DFT results

r2SCAN meta-GGA gives an O vacancy holding one H in amorphous InGaZnO4 (charge -1, with H bonded to Zn at 1.73 Å, In at 1.77 Å, and 2.38 Å from the nearest O) (remark: a learned potential made the glass; this method's wavenumbers just missed their lab check) a highest harmonic wavenumber of H of 1855 cm-1 and a Bader charge of H of -0.43 e.

rev-vdW-DF2//r²SCAN+rVV10 predicts that the reaction O-[C3H9Si]* + HfCl4 → O-HfCl3* + [C3H9Si]Cl at a full inhibitor layer of (dimethylamino)trimethylsilane (bound by SiMe3(NMe2) + H* → SiC3H9* + C2H7N; 3.0 per nm²), less one molecule per cell, on hydroxylated monoclinic ZrO2(-111) facet bearing 4.5 bridging OH groups per square nanometer (1.33 nm² supercell) (remark: not checked against measurements) has a transition-state energy (relative to the separated reactants) of -0.56 eV, an activation barrier (from the adsorbed state) of 1.17 eV, a reaction energy (from the separated reactants to the adsorbed products) of -2.06 eV and a reaction energy (from the separated reactants to the separated products) of -1.35 eV.